DFT results

When an ordered Mg0.4Cd0.6S0.6Te0.4(11-20) slab in R3m (8.5 Å film) is calculated with r²SCAN, the surface energy is 0.33 J/m².